DFT results

r2SCAN+rVV10 gives a bilayer of α-In2Se3-type Al2Se3 (fourfold side down) in AbBcA AcCbA stacking (sites lettered from the bottom, anions in capitals) (remark: not checked against measurements; rough, as the gap is nearly or fully closed) an E − E(AbBcA BaAcB) of 67.37 meV per unit cell, a van der Waals gap (distance between facing atomic planes) of 3.970 angstrom and a potential step (top vacuum minus bottom vacuum) of -3819.8 mV.
optB86b-vdW predicts that a bilayer of α-In2Se3-type In2Te3 (fourfold side down) midway between AbBcA BaAcB and AbBcA CbBaC stacking (sites lettered from the bottom, anions in capitals) (remark: not checked against measurements; rough, as the gap is nearly or fully closed; a layer's own planes slip at some shifts, so it may keep its form only by symmetry; sensitive to the choice of valence shells) has an E − E(AbBcA BaAcB) of 26.86 meV per unit cell and a van der Waals gap (distance between facing atomic planes) of 3.292 angstrom.